First-principles data

- corundum (aluminum oxide), defect pair of N on the O site and a Cu interstitial (N_O–Cuᵢ), charge +1, spin 1/2, about C1 symmetry, nucleus: O with 4 Al at 1.89 to 2.12 Å and 1 Cu at 2.04 Å, 2.04 Å from the atom with the most spin: r2SCAN on HSE06 geometries (remark: in a test radical the isotropic part was over 25% off the all-electron value) isotropic ¹⁷O hyperfine coupling a -16.6 MHz, axial ¹⁷O hyperfine coupling b (A∥ = a + 2b) -7.50 MHz
- monoclinic hafnia in P2₁/c, defect pair of C on the O site and Si on the Hf site (CO–SiHf), charge -1, spin 1/2, on the O site with 4 Hf at a mean 2.20 Å, about C1 symmetry, nucleus: O with 1 Si at 1.66 Å and 2 Hf at 2.06 to 2.14 Å, 2.74 Å from the atom with the most spin: HSE06 hybrid DFT (remark: this charge is never the stable one) isotropic ¹⁷O hyperfine coupling a -6.54 MHz, axial ¹⁷O hyperfine coupling b (A∥ = a + 2b) -2.28 MHz, quadrupole coupling eQVzz/h of ¹⁷O -2.25 MHz, field-gradient asymmetry η 0.58, net spin on the atom (in its Voronoi cell) 0.014 electrons, net s spin on the atom (in its PAW sphere) 0.001 electrons